Calculated properties

r2SCAN+rVV10 gives a loss peak (mostly the Si-H stretch of SiH bonded to three Si) in the infrared difference spectrum (after less before, reacting groups only, field normal to the surface, 20 cm-1 line width) of the step N-H* + SiMe3(NMe2) → N-SiMe3* + HNMe2 on Si(100)-(2×1), with one NH2 and one H on each dimer, and every NH2 on the same side of the row (1.2 nm² cell) (remark: the product may have lower forms) a wave number (harmonic) of 2123 cm^-1.